compound	system	theory	remark	result
amorphous SiO2 surface bearing 4.1 OH groups per nm²	reaction MoF6 → MoF5* + F* at a full inhibitor layer of acetic acid (bound by AcOH + OH* → C2H3O2* + H2O; 3.4 per nm²), less one molecule per cell,, 1.45 nm² surface unit cell	r²SCAN+rVV10	an unconfirmed saddle; one patch of a glass that a learned potential made; the slab has a lower form	Bader charge on the reacting Si atom in the transition state 3.32 e; Bader charge on the reacting O atom in the transition state -1.34 e; Bader charge on the reacting Mo atom in the transition state 3.17 e; Bader charge on the reacting F atom in the transition state -0.84 e
amorphous Si3N4 with surface densities of 4.3 NH2 and 4.3 NH per nm²	reaction Mo(CO)6 → MoC6O6(NH2)* (in which the surface's Si-N bond parts, with what it took from the surface in brackets) at a full inhibitor layer of HCOOH (bound by HCOOH + NH2* → CHO2* + NH3; 4.3 per nm²), 1.16 nm² surface unit cell	r²SCAN+rVV10	one patch of a glass that a learned potential made; the slab has a lower form	Bader charge on the reacting Si atom in the transition state 3.17 e; Bader charge on the reacting N atom in the transition state -1.67 e; Bader charge on the reacting C atom in the transition state 0.92 e; Bader charge on the reacting O atom in the transition state -1.30 e
SiC (4H polytype, (0001) surface, one H bound to each top Si)	reaction Si-H* + MoOCl4 → Si-MoOCl3* + HCl, 0.98 nm² surface unit cell	r²SCAN+rVV10	on the hexagonally stacked one of this polytype's two terraces	Bader charge on the reacting Si atom in the transition state 2.19 e; Bader charge on the reacting H atom in the transition state 0.07 e; Bader charge on the reacting Mo atom in the transition state 2.21 e; Bader charge on the reacting Cl atom in the transition state -0.47 e